Simulation summary

Compound & Symmetry & Functional & Atomic volume [Å³/atom] \\
\hline
rhombohedral AgCaI$_3$ & R$\bar{3}$m & r2SCAN+rVV10 & 36.9 \\
tetragonal AgRbTe & P4/nmm & HSEsol & 31.7 \\
monoclinic WFe$_2$Cs$_2$O$_7$ & C2 & PBE & 21.4 \\
hexagonal BiYCl$_6$ & P$\bar{6}$ & r2SCAN & 25.2 \\
D022 Al$_3$Nb & - & PBE & 16.0 \\
tetragonal ZrSiO & P4/nmm & PBE & 13.4 \\
monoclinic RhCuRb$_2$Cl$_6$ & C2/c & HSEsol & 25.7 \\
V3Cr2B12 & R-3m & r2SCAN & 7.9 \\
orthorhombic Fe$_2$SrOSe$_2$ & Pmmn & r2SCAN & 20.7 \\
tetragonal PbPt$_2$Sc$_2$ & P4/mbm & r2SCAN & 19.5 \\
orthorhombic InTlRb$_2$H$_4$ & Pmmn & HSE06 & 24.4 \\
orthorhombic Fe$_6$Na$_5$Ge$_2$As$_4$ & Cmm2 & r2SCAN & 19.8 \\
In2SiF6 & Fm-3m & r2SCAN & 16.7 \\
tetragonal TaCsO$_3$ & P4mm & r2SCAN & 18.1 \\
LaAlCO & P4/nmm & r2SCAN+D4 & 17.6 \\
orthorhombic Ag$_2$K$_2$SiS$_4$ & Fddd & r2SCAN+rVV10 & 23.7 \\